At the r²SCAN+SOC level, Ca2 La1 O6 Ta1 (R-3) (under an applied pressure of 20 GPa) shows a mean atomic volume of 12.8 Å³ per atom.
According to HSE06 hybrid DFT, Hf1 In3 Ir3 Mg3 Zr2 (Imm2) has a highest Γ-point phonon frequency of the simulation cell of 318.2 1/cm and an alloy formation enthalpy from the F-43m parent compounds MgZrIrIn and MgHfIrIn of -0.405 meV/atom.
At the HSE06 hybrid DFT level, Fe1 Mn5 (P-62m) shows a mean atomic volume of 10.0 Å³ per atom.
According to HSE06 hybrid DFT, elpasolite Cs2KAlF6 (Fm-3m) has a computed electronic band gap of 9.15 eV.
According to HSE06 hybrid DFT, ordered IrGa0.2Al0.8 (P4/mmm) has a DOS within ~0.2 eV of E_F of 0.172 states/eV per atom.
At the rMS-RPBEl level, ordered InAs0.25Sb0.75 (Pmm2) shows a formation energy per atom of -0.13 eV/atom.
At the HSE06 hybrid DFT level, Bi2 Rh1 (C2/m) shows a computed electronic band gap of 0.00 eV. Experiment gives Bi2 Rh1 (phase not stated) a band gap of 0 eV (a metal, no gap).
At the DFT (PBEsol) level, Cd1 Na2 S3 Si1 Te1 (Cm) shows a softest optical mode frequency at q = 0 (negative if unstable) of 49.76 1/cm, a mean clamped-ion dielectric constant of 5.324 and a mean long-wavelength refractive index of 2.307.
At the HSE06 hybrid DFT level, ordered In0.5Ga0.5P0.5As0.5 (R3m) shows a softest optical mode frequency at q = 0 (negative if unstable) of 45.11 1/cm.
According to PET-OMat-S (machine-learned potential), Gd2AsN (P4/mmm) has a Voigt–Reuss–Hill shear modulus of 58.76 GPa, a Hill-averaged Young's modulus of 144.5 GPa, an elastic stiffness constant C11 of 168.6 GPa, an elastic stiffness constant C12 of 66.58 GPa, an elastic stiffness constant C13 of 31.76 GPa and an elastic stiffness constant C33 of 204.8 GPa.
At the MACE-MPA-0+D3(BJ) (machine-learned potential) level, ordered Zr0.5Ti0.5Se2Br2 (C2) shows a formation energy per atom of -1.18 eV/atom.
According to optPBE-vdW, ordered Sn0.1Ge0.9 (I-4m2) has a DOS within ~0.2 eV of E_F of 0.061 states/eV per atom.